Simulation summary

Task: estimate the r²SCAN+rVV10 result for Hf(BH4)4 (P-43m).
Answer: average QTAIM charge of Hf 2.33 e, average QTAIM charge of B 1.75 e and average QTAIM charge of H -0.58 e

Task: estimate the DFT-r2SCAN result for the Pd-Ag-Zn compound PdAgZn5 (Imma).
Answer: average QTAIM charge of Pd -0.71 e, average QTAIM charge of Ag -0.24 e and average QTAIM charge of Zn 0.19 e

Task: estimate the r²SCAN+U result for bixbyite Ni2O3.
Answer: average QTAIM charge of Ni 1.46 e and average QTAIM charge of O -0.98 e

Task: estimate the DFT-r2SCAN result for the Ni-Cu-Al compound Ni6CuAl (P4/mmm).
Answer: average QTAIM charge of Ni -0.35 e, average QTAIM charge of Cu 0.04 e and average QTAIM charge of Al 2.08 e

Q: What does r²SCAN+rVV10 give for C8H7F3O (P2_12_12_1)?
A: The average QTAIM charge of C is 0.27 e, the average QTAIM charge of H is 0.15 e, the average QTAIM charge of O is -1.18 e and the average QTAIM charge of F is -0.68 e.

Q: What does r²SCAN+U give for α-Ni2P2O7?
A: The average QTAIM charge of Ni is 1.44 e, the average QTAIM charge of P is 3.89 e and the average QTAIM charge of O is -1.52 e.

Q: What does DFT-r2SCAN give for NiGe14Si17 (Pm)?
A: The average QTAIM charge of Ni is -0.51 e, the average QTAIM charge of Ge is -0.19 e and the average QTAIM charge of Si is 0.19 e.

Task: estimate the DFT-r2SCAN result for Y8P4Se3 (C2/m).
Answer: average QTAIM charge of Y 1.64 e, average QTAIM charge of P -2.06 e and average QTAIM charge of Se -1.62 e